Simulation summary

compound & space group & case & theory & remark & surface energy per unit area [J/m^2] \\
\hline
Pt2Al3 & P-3m1 & (11-20)-oriented surface, 4.2 Å thick & HSE06 & doubtful: it includes the strain energy of another functional's geometry & 1.57 \\